Calculated properties

RuAl (Pm-3m), Ta randomly substituted for Al, c = 2.8/100 per lattice site, or 6% relative to Al sites only
functional: PBEsol
closest Ta···Ta contact: 3.10 Å
closest Ta···Al contact: 2.91 Å
closest Ta···Ru contact: 2.57 Å
closest Al···Al contact: 2.92 Å
closest Al···Ru contact: 2.55 Å
closest Ru···Ru contact: 2.92 Å